Q: What does HSE06 (relaxed in HSE06) give for interstitial H in amorphous InGaZnO4 (cooled at 270 K/ps) (168-atom sample no. 3) (remark: a learned potential made the glass; the activation energy is too high, to judge by measurements)?
A: The long-range migration enthalpy Em from the ground-state site, q = +1 is 1.57 eV.